Calculated properties

Ga₂In₂PSb₃ in R3m, #160
functional: GGA-PBE
remark: doubtful: the cell and its end members may not have kept one structure
InGaP₂–InGaSb₂ mixing energy (R3m endmembers as reference): 16.98 meV atom⁻¹